Simulation summary

The point defect H<sub>i</sub> (q = 0) in Nb<sub>3</sub>C<sub>2</sub> [R-3c, no. 167] (40-atom supercell, C-rich conditions) was studied in r2SCAN-L (remark: doubtful: it includes the strain energy of another functional's geometry), where its formation energy equals -0.2 eV.
The (11-20) surface of KRhSe<sub>2</sub> [P-3m1, no. 164] (d<sub>slab</sub> = 9.6 Å) was studied in TASK, where its ionization potential equals 3.3 eV.
Within HSE06, the (100) surface of BaMgAg [I4/mmm] (4.7 Å film) is found to have a density of states within about 0.2 eV of the Fermi level of 0.546 states/eV per atom.
Within HSE06, the (0 0 1) surface of Pb<sub>3</sub>S<sub>2</sub>Se [Immm, no. 71] (d<sub>slab</sub> = 12.7 Å) is found to have an ionization potential of 4.8 eV.
Sr<sub>4</sub>Bi<sub>2</sub>Sb [I-42d, no. 122] was studied in r2SCAN+SOC, where its density of states within about 0.4 eV of the Fermi level equals 0.592 states/eV per atom.
Within HSE06, a neutral In vacancy (next to 4 Sb) in In3Ga3PSb5 [Pmm2] (24-atom cell, from the pure elements) (remark: doubtful: it includes the strain energy of another functional's geometry) is found to have a formation energy of 2.9 eV.
Within r²SCAN, the (1 0 0) surface of Fe<sub>2</sub>Pd<sub>8</sub>Sb [C2/m, no. 12] (d<sub>slab</sub> = 20.0 Å) is found to have a work function of 4.4 eV.
The point defect Ga<sub>In</sub> (site 1 of 3) in AuInBi [P3m1, no. 156] (on 1 of 12 sublattice sites) was studied in PBEsol, where its density of states within about 0.4 eV of the Fermi level equals 0.392 states/eV per atom.
Within HSE12, the (1 0 0) surface of SrBe<sub>2</sub>N<sub>2</sub> [I4/mcm, no. 140] (d<sub>slab</sub> = 5.6 Å) is found to have a calculated band gap of 2.6 eV.
Within r2SCAN+rVV10, the (0 0 1) surface of MnB [Cmcm, no. 63] (d<sub>slab</sub> = 4.4 Å) is found to have a magnetic moment of 1.2 μB/atom.
KLiTa<sub>2</sub>O<sub>6</sub> [R3, no. 146] was studied in SevenNet-l3i5+D3(BJ) (machine-learned potential) (remark: doubtful: the cell and its end members may not have kept one structure), where its energy of mixing from LiTaO3 and KTaO3 in the R3c structure equals 62.53 meV/atom.
Within r²SCAN, a neutral Fe-on-La antisite in La2FePdO6 [R-3] (30-atom cell, from the pure elements) (remark: not the ground state) is found to have a formation energy of 6.9 eV.